Computed values

Q: What does hybrid DFT (HSE06) give for AuIn5Sc (P4/mmm)?
A: The formation energy from the elements is -0.2 eV/atom.

Task: estimate the DFT (r2SCAN) result for Ni3PtS6 (R-3) (ordered R-3 structure with 12% unlike-atom pairs).
Answer: formation energy from the elements -0.4 eV/atom

Task: estimate the hybrid DFT (HSE06) result for La3Y3Pd8 (R3).
Answer: formation energy from the elements -1.0 eV/atom

Q: What does PET-OMat-S (machine-learned potential) give for Cl4In2KTl (P2/m)?
A: The formation energy from the elements is -1.3 eV/atom.

Q: What does HSE06+D3(BJ) give for S3Se5VW3 (P3m1) (remark: doubtful: it includes the strain energy of another functional's geometry)?
A: The formation energy from the elements is -0.8 eV/atom.

Task: estimate the r2SCAN+D4 result for C18H4F4N4S4 (P-1).
Answer: formation energy from the elements -0.2 eV/atom

Task: estimate the LAK result for Mg3Ni4Sr2Zn3 (Cmmm) (remark: doubtful: it includes the strain energy of another functional's geometry).
Answer: formation energy from the elements -0.1 eV/atom

Q: What does BLYP give for In2P4Pb3Zn2 (P-3m1) (remark: doubtful: it includes the strain energy of another functional's geometry)?
A: The formation energy from the elements is 0.0 eV/atom.

Task: estimate the hybrid DFT (HSE06) result for CsO2Rb (C2/c).
Answer: formation energy from the elements -1.0 eV/atom

Task: estimate the hybrid DFT (HSE06) result for BeCu2PbTe4 (Ama2) (remark: doubtful: it includes the strain energy of another functional's geometry).
Answer: formation energy from the elements -0.2 eV/atom

Task: estimate the DFT (r2SCAN) result for Sn4Si3 (R3m).
Answer: formation energy from the elements 0.2 eV/atom

Q: What does optB88-vdW give for AgCu3Hf4Mg4Zn4 (P-43m) (remark: doubtful: it includes the strain energy of another functional's geometry)?
A: The formation energy from the elements is -0.2 eV/atom.

Task: estimate the OFR2 result for Ag2Al2Sr (P4/nmm).
Answer: formation energy from the elements -0.3 eV/atom

Task: estimate the rev-vdW-DF2 result for Pd6BBi2 (Fm-3m).
Answer: formation energy from the elements -0.2 eV/atom

Task: estimate the MACE-MPA-0 (machine-learned potential) result for Mg2Cd2ZnO5 (Cm).
Answer: formation energy from the elements -1.9 eV/atom

Q: What does HSE06+D3(BJ) give for Br6Ca6O2S (P-31m)?
A: The formation energy from the elements is -2.5 eV/atom.